Relaxed structures from a DFT study of amorphous Ru50Ti50; melt-quenched

They can include metastable forms, forms that only their symmetry keeps from distorting, and reference structures, such as a clean host or a free molecule. Many lattices were held, and may come from another functional. Learned potentials proposed many of the starting structures, and made any amorphous part.

A cell of the glass (70 Ru and 70 Ti atoms), relaxed in PBEsol with its volume free:
140
Lattice="12.768 0 0 0 12.768 0 0 0 12.768" pbc="T T T"
Ru 6.582 6.113 0.035
Ti 5.029 3.527 0.23
Ti 6.785 11.276 0.193
Ru 4.142 5.917 0.27
Ru 0.486 12.708 0.283
Ru 11.252 1.777 0.429
Ti 2.893 8.168 0.424
Ru 4.847 9.609 0.375
Ru 0.468 9.754 0.494
Ti 2.605 11.317 0.461
Ti 10.673 4.379 0.614
Ru 8.888 10.136 0.617
Ru 1.613 6.049 0.697
Ru 12.077 6.903 0.689
Ti 2.473 1.571 0.898
Ti 0.486 3.676 0.923
Ti 7.15 8.392 0.949
Ti 6.819 1.284 1.042
Ti 9.319 6.817 1.103
Ti 7.735 4.148 1.178
Ti 10.803 11.774 1.311
Ru 4.792 12.185 1.426
Ru 2.896 4.09 1.79
Ti 9.56 1.778 2.137
Ru 5.269 7.534 2.168
Ru 7.895 12.256 2.296
Ru 4.462 1.933 2.371
Ru 11.146 9.044 2.372
Ti 12.53 0.985 2.55
Ru 5.382 4.727 2.482
Ti 0.809 8.099 2.483
Ru 6.226 10.128 2.616
Ti 3.669 9.886 2.737
Ti 0.548 11.055 2.65
Ru 11.734 3.303 2.837
Ru 2.545 12.583 2.801
Ru 9.416 4.773 2.868
Ti 3.239 6.509 2.863
Ti 11.325 6.356 3.039
Ti 8.839 9.986 3.055
Ru 1.769 2.292 3.3
Ti 1.073 4.835 3.497
Ti 7.207 5.777 3.539
Ti 6.439 2.529 3.604
Ru 10.903 11.661 3.688
Ru 9.048 7.506 3.782
Ti 5.162 12.499 3.808
Ti 8.792 0.252 4.529
Ti 3.71 3.797 4.477
Ti 6.769 8.415 4.488
Ru 2.55 8.55 4.495
Ti 9.018 3.11 4.642
Ru 0.196 7.064 4.683
Ru 0.596 0.182 4.839
Ru 10.947 1.528 4.787
Ru 5.114 6.53 4.758
Ru 0.252 9.947 4.767
Ti 10.922 8.705 4.864
Ru 6.996 11.309 4.852
Ru 11.457 4.632 4.961
Ru 4.814 9.971 5.014
Ti 2.528 11.335 5.025
Ru 3.399 1.143 5.084
Ru 2.516 5.922 5.318
Ti 0.438 2.619 5.418
Ru 6.189 4.214 5.501
Ti 9.242 5.743 5.672
Ru 6.631 1.284 5.772
Ti 8.899 10.29 5.801
Ti 11.164 11.807 6.068
Ti 4.059 7.833 6.493
Ru 8.638 8.018 6.565
Ti 1.028 8.44 6.641
Ti 0.491 5.231 6.727
Ru 2.311 3.425 6.805
Ru 11.23 6.762 6.758
Ti 4.945 12.056 6.788
Ru 9.324 1.297 6.854
Ti 10.744 3.654 6.946
Ti 4.721 2.255 7.005
Ti 6.746 6.422 7.039
Ti 2.075 0.756 7.143
Ti 7.902 3.419 7.098
Ti 6.39 9.474 7.072
Ru 3.028 9.999 7.071
Ru 0.624 11.339 7.067
Ti 4.238 4.987 7.22
Ru 7.87 12.119 7.191
Ru 11.967 1.001 7.278
Ru 11.299 9.413 7.286
Ru 2.384 6.43 7.993
Ru 9.089 10.145 8.337
Ti 6.919 1.354 8.513
Ru 6.136 4.245 8.631
Ti 9.57 7.05 8.646
Ru 5.096 7.076 8.749
Ti 0.022 2.672 8.798
Ru 11.542 4.936 8.9
Ti 12.613 7.166 8.875
Ru 0.669 9.677 9.037
Ti 2.658 11.416 9.037
Ti 11.25 11.361 8.961
Ti 9.842 2.164 9.06
Ru 4.866 9.919 9.099
Ru 4.67 0.261 9.198
Ru 2.477 2.308 9.231
Ti 2.834 8.434 9.172
Ru 7.352 8.484 9.208
Ti 6.726 11.339 9.205
Ru 8.925 4.437 9.276
Ru 0.663 0.163 9.408
Ti 1.704 4.726 9.387
Ru 9.09 12.651 9.723
Ti 4.696 2.618 10.043
Ru 10.995 8.796 10.048
Ti 7.251 6.086 10.191
Ti 4.632 5.335 10.578
Ti 8.702 10.242 10.827
Ti 11.423 0.758 10.929
Ru 11.036 3.44 10.951
Ru 2.588 6.651 10.955
Ti 2.517 0.59 11.055
Ti 7.004 0.605 11.069
Ti 10.814 6.372 11.131
Ti 0.505 11.081 11.099
Ru 6.775 3.243 11.205
Ti 5.44 8.271 11.173
Ru 2.7 9.753 11.218
Ti 4.705 11.357 11.203
Ru 0.686 2.266 11.446
Ru 0.237 5.16 11.381
Ti 0.557 8.035 11.383
Ru 8.625 7.779 11.574
Ru 10.903 11.212 11.621
Ti 2.554 3.802 11.8
Ti 9.011 2.392 11.888
Ru 8.863 5.009 11.871
Ru 4.744 1.097 12.192
Ru 8.99 0.027 12.568
Ti 10.883 8.896 12.561

A cell of the glass (70 Ru and 70 Ti atoms), relaxed in PBEsol with its volume free:
140
Lattice="12.7607 0 0 0 12.7607 0 0 0 12.7607" pbc="T T T"
Ru 0.479 1.375 0.131
Ru 9.113 0.722 0.229
Ti 12.016 9.684 0.219
Ru 1.249 11.213 0.243
Ti 3.835 12.113 0.17
Ti 9.969 5.412 0.344
Ti 4.155 4.115 0.525
Ru 7.827 9.019 0.539
Ti 7.918 2.922 0.899
Ru 4.045 6.571 1.041
Ti 6.91 6.638 0.97
Ti 6.487 0.493 1.183
Ti 11.03 2.651 1.154
Ru 5.546 10.711 1.337
Ru 3.494 1.578 1.363
Ti 1.675 8.631 1.38
Ti 11.426 12.422 1.444
Ti 1.716 5.759 1.49
Ti 1.503 3.059 1.576
Ru 10.142 9.496 1.797
Ru 12.248 4.736 2.002
Ru 9.261 7.014 2.005
Ru 7.992 11.451 2.018
Ru 6.117 4.496 2.068
Ti 1.467 12.747 2.138
Ti 11.88 7.559 2.156
Ti 4.555 8.69 2.192
Ru 9.493 4.154 2.495
Ru 2.795 10.605 2.482
Ru 12.544 10.607 2.608
Ti 9.266 1.01 2.671
Ru 12.632 1.69 2.955
Ru 3.474 4.493 3.002
Ti 7.272 8.859 2.973
Ti 4.094 12.581 3.108
Ti 5.153 2.438 3.185
Ru 5.503 6.74 3.391
Ru 7.572 2.61 3.525
Ti 9.814 11.086 3.609
Ru 1.163 6.532 3.74
Ti 7.89 5.661 3.768
Ru 2.464 1.838 3.939
Ti 6.976 0.003 3.96
Ru 5.281 10.666 4.014
Ti 11.199 5.599 4.053
Ti 9.816 8.279 4.117
Ti 0.82 9.108 4.107
Ti 10.936 2.907 4.165
Ti 1.063 4.063 4.332
Ru 3.173 8.498 4.419
Ti 11.478 0.132 4.543
Ru 1.189 11.988 4.574
Ru 5.727 4.435 4.855
Ti 3.546 6.068 4.919
Ru 7.866 10.197 4.948
Ru 9.022 0.904 5.286
Ti 5.428 8.643 5.322
Ru 11.652 10.339 5.271
Ru 9.054 3.787 5.421
Ru 7.552 7.409 5.45
Ru 11.768 7.629 5.352
Ru 4.799 0.555 5.462
Ru 0.243 1.752 5.636
Ti 3.28 10.775 5.603
Ti 3.755 3.179 5.716
Ti 6.65 2.239 5.871
Ti 2.505 0.744 6.253
Ru 11.778 4.386 6.303
Ti 9.733 6.264 6.314
Ti 0.803 6.387 6.351
Ti 9.719 11.376 6.372
Ru 1.261 9.496 6.522
Ti 6.271 11.563 6.504
Ru 9.639 8.764 6.597
Ti 7.307 4.879 6.803
Ti 10.63 2.074 6.909
Ti 0.25 11.879 6.894
Ru 5.369 6.627 7.045
Ti 3.298 7.929 7.128
Ru 2.719 5.34 7.197
Ti 0.984 3.279 7.414
Ti 7.345 9.232 7.442
Ru 5.049 4.035 7.591
Ti 11.816 9.135 7.792
Ti 8.228 0.532 7.935
Ru 5.033 9.648 7.87
Ru 9.604 4.513 8.026
Ru 4.14 12.18 8.043
Ru 11.613 6.436 8.096
Ru 7.923 6.878 8.091
Ti 5.283 1.49 8.221
Ru 12.599 1.179 8.411
Ti 2.588 10.356 8.437
Ru 7.377 2.883 8.456
Ru 9.048 10.614 8.522
Ru 1.363 7.817 8.798
Ti 2.43 0.945 8.993
Ru 3.026 3.32 9.04
Ti 10.943 12.279 8.99
Ru 6.686 11.859 9.141
Ru 9.763 1.976 9.221
Ti 9.671 7.792 9.24
Ru 0.288 10.879 9.167
Ti 11.535 3.7 9.327
Ti 3.702 5.904 9.343
Ti 0.889 5.43 9.399
Ti 5.84 7.865 9.445
Ru 6.209 5.392 9.464
Ti 8.498 4.688 10.208
Ru 3.574 8.539 10.177
Ru 0.803 2.73 10.375
Ti 5.179 3.369 10.431
Ti 12.214 7.84 10.36
Ru 10.686 9.861 10.426
Ti 5.033 10.598 10.463
Ru 8.994 12.367 10.481
Ru 4.941 0.584 10.586
Ru 10.768 5.809 10.647
Ti 7.859 9.682 10.594
Ru 2.835 11.652 10.636
Ti 0.737 0.005 10.835
Ti 7.493 1.548 10.807
Ti 1.333 9.63 11.102
Ti 11.166 1.504 11.228
Ru 7.845 7.047 11.156
Ru 2.501 4.603 11.482
Ti 5.076 6.27 11.617
Ti 2.811 1.92 11.678
Ti 2.152 6.997 11.652
Ru 11.509 11.867 11.739
Ru 9.747 3.324 11.835
Ru 6.895 11.509 11.996
Ti 12.581 4.265 12.081
Ru 6.78 4.552 12.136
Ti 9.923 8.069 12.126
Ru 5.683 8.704 12.097
Ru 5.515 2.158 12.62
Ti 9.364 10.963 12.645
Ru 12.615 6.942 12.699
Ru 3.342 9.467 12.658

A cell of the glass (70 Ru and 70 Ti atoms), relaxed in PBEsol with its volume free:
140
Lattice="12.7626 0 0 0 12.7626 0 0 0 12.7626" pbc="T T T"
Ru 8.541 3.59 0.078
Ru 3.976 9.329 0.207
Ru 11.972 1.438 0.556
Ru 11.257 4.318 0.831
Ti 3.646 0.232 0.923
Ti 5.393 7.479 1.138
Ti 8.031 11.562 1.113
Ti 7.256 1.689 1.183
Ru 10.792 7.436 1.178
Ti 6.692 4.754 1.322
Ti 3.277 4.363 1.378
Ru 5.145 2.7 1.597
Ru 7.967 7.044 1.636
Ru 2.004 2.165 1.652
Ti 9.947 2.186 1.693
Ru 1.758 10.364 1.736
Ti 11.93 10.036 1.938
Ru 10.549 12.064 1.903
Ru 1.1 5.268 2.007
Ti 0.69 7.84 2.044
Ru 6.465 9.619 2.03
Ti 0.672 12.73 2.006
Ti 9.302 5.067 2.208
Ti 9.311 9.175 2.313
Ru 5.719 12.494 2.292
Ru 3.12 7.844 2.375
Ti 4.244 10.523 2.558
Ti 12.714 3.081 2.688
Ru 5.086 5.711 2.857
Ru 8.5 0.658 3.063
Ti 11.81 6.023 3.071
Ti 3.712 1.685 3.379
Ru 11.431 1.144 3.561
Ru 8.08 10.886 3.609
Ti 7.87 3.053 3.71
Ru 2.587 12.219 3.744
Ru 10.665 3.743 3.799
Ru 9.611 6.959 3.85
Ti 7.132 7.757 3.935
Ti 2.912 5.784 3.989
Ru 11.735 8.757 3.966
Ti 1.984 9.476 4.132
Ru 2.105 3.539 4.199
Ru 7.438 5.311 4.161
Ru 5.965 1.445 4.277
Ti 4.556 8.253 4.275
Ti 0.009 11.191 4.391
Ti 10.12 11.827 4.421
Ti 1.047 1.353 4.717
Ru 0.97 7.066 4.685
Ti 5.138 3.809 4.842
Ru 6.182 10.065 4.878
Ti 9.26 9.152 5.122
Ti 4.694 12.165 5.065
Ti 0.185 4.869 5.287
Ti 7.588 0.051 5.462
Ru 9.512 1.687 5.539
Ru 5.053 6.14 5.593
Ru 3.385 1.648 5.831
Ti 9.671 4.738 5.756
Ru 12.018 0.082 5.972
Ru 3.618 10.017 6
Ti 11.513 2.602 6.217
Ru 7.39 3.062 6.186
Ti 11.422 7.382 6.184
Ru 0.686 9.265 6.294
Ru 10.995 10.228 6.345
Ti 1.948 11.77 6.323
Ru 8.706 7.01 6.399
Ti 2.854 7.672 6.472
Ru 8.225 10.76 6.707
Ti 2.862 4.803 6.755
Ti 6.615 8.363 6.781
Ru 1.151 3.174 6.93
Ti 5.601 1.279 7.105
Ti 7.203 5.33 7.092
Ti 10.149 0.039 7.425
Ru 4.895 3.831 7.535
Ru 11.505 4.849 7.524
Ru 0.789 6.722 7.54
Ti 5.754 11.012 7.495
Ti 0.57 0.944 7.874
Ru 7.933 0.993 7.865
Ru 3.852 12.384 7.98
Ti 4.947 6.478 8.13
Ti 9.461 9.009 8.1
Ti 12.393 11.152 8.129
Ti 3.1 2.017 8.252
Ti 9.628 3.133 8.428
Ru 4.329 8.745 8.411
Ti 2.069 9.728 8.43
Ru 11.96 8.649 8.463
Ti 7.012 3.188 8.784
Ti 10.008 6.239 8.866
Ru 11.887 2.531 9.024
Ru 7.436 7.046 9.01
Ti 8.276 11.475 9.062
Ti 0.73 4.558 9.192
Ti 2.545 6.743 9.361
Ru 1.606 12.065 9.507
Ti 6.582 9.452 9.729
Ru 5.229 2.096 9.832
Ru 6.101 12.394 9.75
Ru 9.992 0.651 9.905
Ru 5.85 5.153 9.901
Ru 1.728 2.306 10.127
Ti 3.619 4.142 10.074
Ru 10.545 10.768 10.066
Ru 8.47 4.549 10.229
Ru 0.378 7.174 10.244
Ru 4.247 10.577 10.262
Ru 8.787 8.775 10.51
Ti 0.003 10.036 10.533
Ti 12.432 0.449 10.642
Ru 11.426 4.961 10.613
Ti 3.675 0.33 10.72
Ru 2.44 8.771 10.742
Ti 7.877 1.334 10.789
Ti 4.997 7.63 11.006
Ti 10.961 8.045 11.056
Ti 10.527 2.756 11.424
Ru 8.025 11.399 11.502
Ru 1.876 5.081 11.558
Ru 7.076 6.613 11.706
Ti 6.135 3.414 11.752
Ru 3.552 2.623 12.143
Ti 9.475 5.947 12.145
Ti 2.224 10.931 12.076
Ru 1.604 0.601 12.231
Ti 10.162 12.619 12.249
Ru 5.718 0.781 12.275
Ru 4.614 5.387 12.313
Ti 5.577 11.036 12.322
Ti 0.687 3.182 12.359
Ti 12.536 6.167 12.618
Ti 2.563 7.213 12.641
Ru 0.271 8.782 12.624
Ti 7.67 8.929 12.67
Ru 10.171 9.942 12.697
Ru 12.451 11.505 12.667
